Simulation summary

At the DFT-LDA level, BaZn3Si (No. 160) (lattice parameters set to BaAu3Si values) (remark: doubtful) shows a density of electronic states g(E) within roughly 0.2 eV on either side of the Fermi level of 0.568 states/eV per atom.

According to SCAN, Pt3Si2 (No. 164) (lattice parameters set to Ir3Si2 values) has a density of electronic states g(E) within roughly 0.2 eV on either side of the Fermi level of 0.547 states/eV per atom.

At the rVV10 level, HfSnSe2Te2 (No. 12) (+2% equibiaxial strain in (100), other strain components zero) shows a density of electronic states g(E) within roughly 0.2 eV on either side of the Fermi level of 0.495 states/eV per atom, an E(ε) − E(0) of 6.792 meV atom⁻¹ and an average in-plane stress (tensile positive) of 1.719 GPa.

At the vdW-DF-cx level, La6Cd3In (No. 25) (lattice parameters set to La6Tl3In values) (remark: doubtful) shows a density of electronic states g(E) within roughly 0.2 eV on either side of the Fermi level of 1.329 states/eV per atom.

At the DFT (PBEsol) level, ZrVGa (P4/nmm) (on the lattice of ZrVSi) shows a density of electronic states g(E) within roughly 0.2 eV on either side of the Fermi level of 0.932 states/eV per atom.

According to DFT (r2SCAN), B2 AuMg (biaxial ε∥ = +2.25%, (001) plane) has a density of electronic states g(E) within roughly 0.2 eV on either side of the Fermi level of 0.270 states/eV per atom, a mean Fermi velocity ⟨vF⟩ of 14.01 10⁵ m/s, an E(ε) − E(0) of 3.143 meV atom⁻¹ and an average in-plane stress (tensile positive) of 1.617 GPa.

At the GAM level, Pt5Pb (Cmmm) (on the lattice of Pt5Ga) shows a density of electronic states g(E) within roughly 0.2 eV on either side of the Fermi level of 0.890 states/eV per atom.

At the DFT (PBEsol) level, L10 VIr (P4/mmm) shows a density of electronic states g(E) within roughly 0.2 eV on either side of the Fermi level of 1.082 states/eV per atom and a mean Fermi velocity ⟨vF⟩ of 4.499 10⁵ m/s.

According to r2SCAN+SOC, MnIrPtAu (No. 47) (remark: not the ground state) has a density of electronic states g(E) within roughly 0.2 eV on either side of the Fermi level of 0.899 states/eV per atom, a largest local spin magnetic moment μ_spin of 3.998 μB and a maximum absolute local orbital moment of 0.041 μB.

At the DFT (r2SCAN) level, MgVFe4 (No. 216) (lattice parameters set to MgTiFe4 values) (remark: doubtful) shows a density of electronic states g(E) within roughly 0.2 eV on either side of the Fermi level of 0.348 states/eV per atom, a degree of spin polarisation around EF of -3.58 % and a largest local spin magnetic moment μ_spin of 2.676 μB.

According to DFT (r2SCAN), Ti3Au (No. 139) (lattice parameters set to Ti3Cu values) has a density of electronic states g(E) within roughly 0.2 eV on either side of the Fermi level of 1.207 states/eV per atom, a direction-averaged Drude plasma frequency of 3.972 eV, a ħω_p,ab of 4.383 eV, a Drude plasma frequency for light polarized along c of 2.984 eV, a directionally averaged resistivity–mean free path product of 9.311 10⁻¹⁶ Ω m² and a bulk resistivity × MFP, basal plane of 8.069 10⁻¹⁶ Ω m².

According to DFT (PBEsol), Si7C (No. 8) has a density of electronic states g(E) within roughly 0.2 eV on either side of the Fermi level of 0.108 states/eV per atom.

At the DFT-LDA level, Sc4SiSe3 (No. 139) shows a density of electronic states g(E) within roughly 0.2 eV on either side of the Fermi level of 0.402 states/eV per atom.

At the GAM level, La4P3Se (No. 139) shows a density of electronic states g(E) within roughly 0.2 eV on either side of the Fermi level of 0.481 states/eV per atom.

According to WC, Ti4TaAg3 (No. 123) has a density of electronic states g(E) within roughly 0.2 eV on either side of the Fermi level of 1.203 states/eV per atom.

At the DFT (r2SCAN) level, Ir2MgAl (P4/mmm) shows a density of electronic states g(E) within roughly 0.2 eV on either side of the Fermi level of 0.246 states/eV per atom and a mean Fermi velocity ⟨vF⟩ of 9.473 10⁵ m/s.

At the DFT-LDA level, MnP-type WP shows a density of electronic states g(E) within roughly 0.2 eV on either side of the Fermi level of 0.421 states/eV per atom.

According to OFR2, TiTa5 (C2/m) has a density of electronic states g(E) within roughly 0.2 eV on either side of the Fermi level of 1.478 states/eV per atom.

According to optB88-vdW, TiNb2 (Cmmm) has a density of electronic states g(E) within roughly 0.2 eV on either side of the Fermi level of 1.602 states/eV per atom.

According to AM05, ReAlPb (P4/nmm) has a density of electronic states g(E) within roughly 0.2 eV on either side of the Fermi level of 0.627 states/eV per atom.

According to HSE06+D3(BJ), NbTiMoS6 (No. 156) has a density of electronic states g(E) within roughly 0.2 eV on either side of the Fermi level of 0.256 states/eV per atom.

According to DFT (r2SCAN), HfW5Ga2 (No. 115) (remark: doubtful) has a density of electronic states g(E) within roughly 0.2 eV on either side of the Fermi level of 0.367 states/eV per atom.

At the r2SCAN+rVV10 level, Zr2VSe3Te3 (No. 156) shows a density of electronic states g(E) within roughly 0.2 eV on either side of the Fermi level of 0.349 states/eV per atom, a degree of spin polarisation around EF of 53.58 % and a largest local spin magnetic moment μ_spin of 1.646 μB.

According to TPSS, TaTi2W3 (P4/mmm) has a density of electronic states g(E) within roughly 0.2 eV on either side of the Fermi level of 1.387 states/eV per atom.

According to rVV10, ZrPt2SSe5 (No. 156) has a density of electronic states g(E) within roughly 0.2 eV on either side of the Fermi level of 0.139 states/eV per atom, a VRH shear modulus G of 28.54 GPa, a Young's modulus (Voigt–Reuss–Hill average) of 71.03 GPa, a C11 of 139.1 GPa, a C12 of 40.19 GPa and a C13 of 22.82 GPa.

At the AM05+SOC level, VCo (No. 221) shows a density of electronic states g(E) within roughly 0.2 eV on either side of the Fermi level of 1.181 states/eV per atom, a largest local spin magnetic moment μ_spin of 1.211 μB and a maximum absolute local orbital moment of 0.041 μB.

According to DFT (PBEsol), Mg2Pd3Zn (P4/mmm) has a density of electronic states g(E) within roughly 0.2 eV on either side of the Fermi level of 0.276 states/eV per atom, a VRH shear modulus G of 48.68 GPa, a Young's modulus (Voigt–Reuss–Hill average) of 128.7 GPa, a C11 of 186.2 GPa, a C12 of 74.85 GPa and a C13 of 105.5 GPa.

At the SCAN level, ScRhSi (No. 189) shows a density of electronic states g(E) within roughly 0.2 eV on either side of the Fermi level of 0.334 states/eV per atom.

At the rVV10 level, Au3Ag2 (C2/m) shows a density of electronic states g(E) within roughly 0.2 eV on either side of the Fermi level of 0.266 states/eV per atom.

At the r2SCAN+SOC level, SrAg2PbS4 (No. 121) (uniaxial [100] strain of -0.75%) shows a density of electronic states g(E) within roughly 0.2 eV on either side of the Fermi level of 0.550 states/eV per atom.

At the rSCAN level, MoPd4 (No. 166) (biaxial ε∥ = +1.5%, (0001) plane) shows a density of electronic states g(E) within roughly 0.2 eV on either side of the Fermi level of 1.285 states/eV per atom.

At the HSE12s level, MoPt2Ni (No. 123) shows a density of electronic states g(E) within roughly 0.2 eV on either side of the Fermi level of 0.455 states/eV per atom, a degree of spin polarisation around EF of 32.78 % and a largest local spin magnetic moment μ_spin of 2.162 μB.